Br2 Hf1 I4 Tl2 (space group C2/m) by HSE03 → theoretical energy gap 2.86 eV
B3 Ru2 (space group P6₃/mmc) by optB88-vdW → average DOS within approximately ±0.4 eV of the Fermi level 0.211 states/eV per atom